First-principles data

compound  system  method  remark  base-10 logarithm of the per-site net rate in s⁻¹ at 150 °C, assuming no competing reactions  base-10 logarithm of the per-site net rate in s⁻¹ at 250 °C, assuming no competing reactions  base-10 logarithm of the per-site net rate in s⁻¹ at 350 °C, assuming no competing reactions  base-10 logarithm of the per-site net rate in s⁻¹ at 450 °C, assuming no competing reactions
methylated a-SiO2 slab modeling SiOCH, bearing 2.8 Si-CH3 groups and 1.4 OH groups per nm²  reaction OH* + FC6H4NH2 → C6H5FN* + H2O, 1.45 nm² surface unit cell, gas-phase pressure of 10 Pa  transition-state theory on HSE06-D3(BJ)//r²SCAN+rVV10  r2SCAN+rVV10 missed its lab check on sticking probabilities; one patch of a glass that a learned potential made; the slab may have a lower form; with estimated vibrations  -11.6  -9.7  -8.4  -7.4